[r²SCAN] Ca10(PO4)6Te (P-3): calculated energy band gap = 3.93 eV
[HSE06] Rb2HgTe (Fm-3m): calculated energy band gap = 2.63 eV
[HSE06] Na4Au2AsP (Amm2): calculated energy band gap = 0.78 eV
[r²SCAN] Ba4SrTa3O12 (Im-3m): calculated energy band gap = 0.00 eV